{"formula": "tungsten diselenide (WSe2)", "case": "W primary knock-on atom (PKA), 2H, struck atom bonded to 6 Se, 150-atom supercell, T = 0 K, r2SCAN+rVV10 lattice, kick direction near 3° off [-1010], 38° from pointing at a bonded neighbour, straight-line path 1.6 Å from the W atom 2.9 Å in front", "xc": "r²SCAN molecular dynamics", "remark": "not checked against measurements; from the kinematics of one head-on collision with a free atom", "minimum H ion energy to give the threshold recoil (for any lasting damage) [eV]": 1890, "minimum He ion energy to give the threshold recoil (for any lasting damage) [eV]": 492, "minimum B ion energy to give the threshold recoil (for any lasting damage) [eV]": 195, "minimum F ion energy to give the threshold recoil (for any lasting damage) [eV]": 121, "minimum Ar ion energy to give the threshold recoil (for any lasting damage) [eV]": 69.9, "minimum As ion energy to give the threshold recoil (for any lasting damage) [eV]": 49.8}